We ran DFT-r2SCAN on an O atom (neighbours Ga at 1.89 Å (which has 4 O), In at 2.25 Å (5 O), In at 2.29 Å (5 O), In at 2.36 Å (5 O); 2.66 Å from the defect) at an O vacancy (charge +2; the missing O was bonded to 1 In, 1 Ga and 1 Zn; nearest metals In at 2.2 Å, Zn at 2.7 Å, Ga at 2.8 Å, Zn at 3.0 Å and Zn at 3.2 Å) in InGaZnO$_{4}$ (amorphous, low density, 5.24 g/cm³) (remark: such values missed their lab check; a learned potential made the glass) and found that its NQCC C_Q for ¹⁷O is -4.40 MHz and its EFG asymmetry parameter η is 0.77.

We ran PBEsol + Boltzmann transport with a constant mean free path on Chevrel phase LiMo$_{6}$Se$_{8}$ (after r2SCAN structural relaxation) (remark: not checked against measurements) and found that its transverse orbital magnetoresistance ratio averaged over three axes for field times mean free path of 100 T nm is 1.3 %, its transverse orbital magnetoresistance ratio averaged over three axes for field times mean free path of 1000 T nm is 42 %, its orbital Δρ/ρ (B ∥ I, three-axis average, Bℓ = 100 T nm) is 0.82 % and its orbital Δρ/ρ (B ∥ I, three-axis average, Bℓ = 1000 T nm) is 21 %.

When a Ga atom (bonded to 5 O at 1.89 to 2.00 Å) in amorphous In-Ga oxide (In:Ga = 1:2) (defect-free, quenched sample 1) is calculated with LAK on r²SCAN geometries (remark: such values missed their lab check; a learned potential made the glass), the ⁷¹Ga QCC (C_Q) is 20.3 MHz.

When an O atom (in C5H9O2; bonded to C; accepting an H bond from O) of reacted tBuCOOH (split into C5H9O2 (on Si) and H (on O)) on dried amorphous SiO2, with strained, exposed Si and 1.4 free OH per nm² (coverage 0.69 per nm²) is calculated with PBEsol ΔSCF on r²SCAN+rVV10 geometries (remark: its lab check passed, but had no case like this; one small patch, and a learned potential made the glass; the surface is metastable, as it has a lower form; other products may be lower), the BE(O 1s) relative to E$_{vac}$ of the surface prior to adsorption (single-line experimental calibration) is 538.06 eV and the XPS chemical shift of O 1s from the substrate component is -0.11 eV.

When SiH$_{3}$N(CH$_{3}$)$_{2}$* dissociation to SiH$_{2}$N(CH$_{3}$)$_{2}$* + H* on the CoSi(100) surface exposing both Co and Si is calculated with harmonic transition-state theory on RPBE//rev-vdW-DF2 (remark: it probably has a faster way to split), the log10 of the forward rate constant in s⁻¹ at 200 °C is 12.7, the log10 of the forward rate constant in s⁻¹ at 300 °C is 12.8, the log10 of the forward rate constant in s⁻¹ at 400 °C is 12.9, the log10 of the backward rate constant in site⁻¹ s⁻¹ at 300 °C and unit coverages is 11.6 and the log10 of the reactive sticking coefficient at 300 °C is 0.0.

We ran r²SCAN+rVV10 on Al,F-codoped polar orthorhombic HfO$_{2}$ (Pca2₁) with Al on 6.25% of cation sites and F on 3.12% of anion sites (zero stress, single Hf$_{30}$Al$_{2}$O$_{62}$F$_{2}$ SQS, lowest-energy unconstrained switching path found, 32 f.u. reversed) (remark: not checked against measurements) and found that its ΔE$_{sw}$ (switching barrier) is 63.2 meV per formula unit.

We ran DD-PBE0 on HSE06 geometries on Al on Si's site next to interstitial O in diamond cubic Si in Fd-3m (charge 0, spin 1/2, about Cs symmetry, nucleus: Si with 3 Si at 2.32 to 2.35 Å and 1 Al at 2.39 Å, 4.17 Å from the atom with the most spin, mean of 2 alike) (remark: this charge is never the stable one; probably depends on the cell's size; sensitive to the k-mesh) and found that its Voronoi spin population of the atom is 0.027 electrons.

We ran LAK + Boltzmann transport with a constant relaxation time on SrPb$_{3}$ intermetallic in No. 221 (after r2SCAN structural relaxation) (remark: the same calculation in r2SCAN missed its lab check on Hall coefficients for a constant mean free path; the lattice has imaginary phonons at 295 K in one or more functionals) and found that its weak-field ordinary Hall coefficient at 295 K is -11.8 ×10⁻¹⁰ m³/C.

When the reaction Si2H6(g) → Si2H5* + H* (dissociative adsorption; Si2H5 goes to the P atom and H to the Si atom) at the two atoms of one dimer (bare Si and bare P) on clean silicon (001) surface with a 2×1 reconstruction (surface supercell of 2.36 nm²) is calculated with transition-state theory on r²SCAN+rVV10 (remark: this method missed its lab check on barriers), the log10 r (r in s⁻¹ per free site), from the gas phase at 1 Torr and 400 °C is 1.2, the log10 r (r in s⁻¹ per free site), from the gas phase at 1 Torr and 600 °C is 1.4, the log10 r (r in s⁻¹ per free site), from the gas phase at 1 Torr and 800 °C is 1.5, the log10 r (r in s⁻¹ per free site), from the gas phase at 1 Torr and 1000 °C is 1.6, the log10 of the rate constant in s⁻¹ from the adsorbed state at 400 °C is 7.8 and the log10 of the rate constant in s⁻¹ from the adsorbed state at 600 °C is 8.7.

We ran PBEsol ΔSCF on HSE06 geometries on an N atom (bonded to 3 Si at 1.76 to 1.79 Å; 1.8 Å from the defect's centre; 0.9 Å into the 4H-SiC from the interface) at a Si dangling bond (backed by two C and one N) (charge 0; spin moment 1 μB; 0.7 Å into the 4H-SiC from the interface) in a stack of nitrided SiO2 on 4H-SiC(11-20) (remark: atoms' shifts narrowly missed their lab check; one small model of the interface; the mean of any spin-split line) and found that its N 1s chemical shift relative to the same atom in the absence of the defect is -0.02 eV.

When the reaction Al-O + H2O → Al-OH + H-O of one molecule with one Al-O bond in Al$_{2}$SiO$_{5}$ in the amorphous state (one bond chosen as representative, 1.81 Å long, coordination 4 O at the attacked Al and 3 Al at the leaving O, angles to the bond at that O 110° and 115°) is calculated with r²SCAN+rVV10 (remark: a learned potential made the glass; other bonds change too; the attacked bond doesn't fully break), the ΔE$_{ZPE}$ at the TS (vs. free gas + empty glass) is 0.06 eV and the zero-point contribution to the energy of reaction (referenced to the isolated molecule and pristine glass) is 0.12 eV.

We ran CCSD(T)//ωB97X-D3(BJ) on the MoO + H channel of gas-phase Mo(O)H dissociation (remark: not checked against measurements; some of this molecule's thresholds have a large triples correction) and found that its BDE(0 K) is 2.97 eV.

We ran DD-r²SCAN on F$_{O}$–V$_{Ti}$ in anatase (TiO$_{2}$) (most favourable atomic arrangement for each defect charge) (remark: not checked against measurements) and found that its P$_{min}$ (q = -3, E$_{F}$ at VBM), lowest principal value of the elastic dipole tensor P$_{ij}$ (P > 0 for expansion) is -3.0 eV, its second-largest principal value of the elastic dipole tensor P$_{ij}$ at q = -3 with the Fermi level at the valence band edge (positive sign for expansion) is 12.2 eV and its largest principal value of the elastic dipole tensor in charge state -3 with the Fermi level at the VBM (positive for lattice expansion) is 13.1 eV.

When gaseous ZrCpH2⁻ (triplet, anion of: (cyclopentadienyl)dihydridozirconium) is calculated with ωB97X-D3(BJ), the smallest zirconium–carbon internuclear separation (central atom to ligand) is 2.439 angstrom, the longest center-to-ligand Zr–C distance is 2.535 angstrom, the smallest zirconium–hydrogen internuclear separation (central atom to ligand) is 1.974 angstrom, the longest center-to-ligand Zr–H distance is 2.004 angstrom, the smallest Cp–Zr–H bond angle is 114 deg and the widest Cp-Zr-H bond angle is 135 deg.

We ran HSE06-D3(BJ)//r²SCAN+rVV10 on the reaction AsH3(g) → AsH2* + H* (dissociative adsorption) at neighbouring atoms of two dimers in one row (bare Ge and bare Ge) on clean Si(001)-2×1 (2.36 nm² cell) (remark: not checked against measurements; a state with two lone dangling bonds may have a lower, spin-polarized form) and found that its overall reaction energy, from the separated reactants to the product is -1.78 eV.

We ran DD-PBE0 on HSE06 geometries on the Li$_{In}$ defect in bixbyite In$_{2}$O$_{3}$ (charge -1, spin 1/2, on the In site with 6 O at a mean 2.19 Å, about C1 symmetry, nucleus: In with 6 O at 2.11 to 2.20 Å, 2.17 Å from the atom with the most spin) (remark: this charge is never the stable one) and found that its ¹¹⁵In nuclear quadrupole coupling constant is -157 MHz and its Voronoi spin population of the atom is -0.009 electrons.